Ge$_{2}$SeTe [Cm] / DFT (PBEsol) (remark: doubtful) / harmonic average of the effective mass of holes over crystal directions: 0.083 mₑ
GeSb$_{2}$STe$_{3}$, 2D sheet / DFT (PBE) (remark: doubtful: the k-points may have missed a band edge, or a crossing of bands) / harmonic average of the effective mass of holes over crystal directions: 0.229 mₑ